Calculated properties

| crystal | space group | functional | remark | direct optical absorption onset E_onset at 1 μm⁻¹ [eV] | calculated optical absorption onset relative to Eg [eV] | direct optical absorption onset E_onset at 10 μm⁻¹ [eV] | direct optical absorption coefficient α at λ = 589 nm [per μm] | photovoltaic efficiency limit of a 0.5 μm film from direct optical transitions [%] |
|---|---|---|---|---|---|---|---|---|
| H2 O6 P2 Ti1 | P3̄, No. 147 | r2SCAN+U+rVV10 shifted to the HSE06 gap | - | 4.87 | 0.07 | 4.91 | 0.00 | 0.0 |
| H8 Li1 N1 O8 P2 | P2₁/c, No. 14 | r2SCAN+rVV10 shifted to the HSE06 gap | - | 8.51 | 0.96 | 9.28 | 0.00 | 0.0 |
| B3 Ca4 Na1 O9 | Ama2, No. 40 | r2SCAN shifted to the HSE06 gap | - | 6.62 | 0.71 | 7.59 | 0.00 | 0.0 |
| As1 Cl1 O4 Th1 | C2/m, No. 12 | r2SCAN shifted to the HSE06 gap | - | 6.06 | 0.39 | 6.59 | 0.00 | 0.0 |
| Gd3 Na1 O14 Sb2 Ti2 | C2/m, No. 12 | r2SCAN shifted to the HSE06 gap | - | 4.66 | 0.54 | 5.07 | 0.00 | 0.0 |
| F7 Ho1 Pt1 | P2₁/c, No. 14 | r2SCAN shifted to the HSE06 gap | 4f levels left out | 4.81 | 0.19 | 5.12 | 0.00 | 0.0 |
| β-C₂H₂O₄ | - | r2SCAN+rVV10 shifted to the HSE06 gap | - | 5.32 | 0.33 | 5.61 | 0.00 | 0.0 |
| CsNbO(P2O7) | P21/c | r2SCAN shifted to the HSE06 gap | - | 5.19 | 0.00 | 5.45 | 0.00 | 0.0 |
| C₉H₇FO₄ | P1̄, No. 2 | r2SCAN+rVV10 shifted to the HSE06 gap | - | 4.24 | 0.10 | 4.35 | 0.00 | 0.0 |
| Na2Ni3(PO4)2(OH)2 | C2/m | r2SCAN+U shifted to the HSE06 gap | - | 5.48 | 0.15 | 5.94 | 0.00 | 0.0 |
| Br8 K1 Sb1 Sr2 | P2/m, No. 10 | r2SCAN+rVV10 shifted to the HSE06 gap | - | 3.27 | 0.00 | 3.61 | 0.00 | 2.4 |
| CH₆MnN₁₀ | P2₁/c, No. 14 | r2SCAN+rVV10 shifted to the HSE06 gap | - | 4.11 | 0.12 | 4.26 | 0.00 | 0.0 |
| Sr6Bi2Al12O27 | R3 | r2SCAN shifted to the HSE06 gap + SOC | - | 4.65 | 0.44 | 4.77 | 0.00 | 0.0 |
| Ba2 La4 O18 Ti5 | R3m, No. 160 | r2SCAN shifted to the HSE06 gap | - | 4.01 | 0.09 | 4.48 | 0.00 | 0.0 |
| MgWO4 | C2/c | r2SCAN+rVV10 shifted to the HSE06 gap | - | 5.49 | 0.17 | 5.85 | 0.00 | 0.0 |
| Cr1 F6 Zr1 | I4/mmm, No. 139 | r2SCAN+U shifted to the HSE06 gap | - | 3.94 | 0.20 | 5.83 | 0.00 | 0.1 |
| Cs1 F6 Na1 Se1 | P312, No. 149 | r2SCAN shifted to the HSE06 gap | - | 5.86 | 0.06 | 5.97 | 0.00 | 0.0 |
| C₁₆H₃₂CoN₆O₁₄ | P1̄, No. 2 | r2SCAN+rVV10 shifted to the HSE06 gap | - | 4.44 | 0.54 | 5.70 | 0.00 | 0.0 |
| F6 Rb1 Ru1 | R3̄m, No. 166 | r2SCAN shifted to the HSE06 gap | - | 3.93 | 0.00 | 3.95 | 0.00 | 0.1 |
| Sc₂(SeO₃)₃·3H₂O | R3c, No. 161 | r2SCAN shifted to the HSE06 gap | - | 6.32 | 0.01 | 6.39 | 0.00 | 0.0 |
| F6 Rb1 Ta1 | R3̄, No. 148 | r2SCAN shifted to the HSE06 gap | - | 8.71 | 0.07 | 8.78 | 0.00 | 0.0 |
| C₁₀H₁₄O₅ | P1̄, No. 2 | r2SCAN+rVV10 shifted to the HSE06 gap | - | 4.63 | 0.20 | 5.00 | 0.00 | 0.0 |
| S1 Zn1 | P3m1, No. 156 | r2SCAN shifted to the HSE06 gap | - | 3.41 | 0.03 | 4.58 | 0.00 | 1.6 |
| K3AgCr2O8 | P-3m1 | r2SCAN shifted to the HSE06 gap | - | 3.71 | 0.03 | 3.77 | 0.00 | 0.5 |